First-principles data

Task: estimate the r2SCAN result for the Mg-F pair (MgSi–FO) in α-quartz SiO2 (total spin moment of 0 μB in the +1 charge state and 1 μB in the 0 charge state) (remark: it has rearranged away from the named sites; the spin is unsure; one charge would lose its carrier to a band; such energies were too low in their lab check).
Answer: vertical emission energy if radiative (electron capture at charge +1) 1.26 eV and vertical photoionization energy (hole release from charge +1) 5.35 eV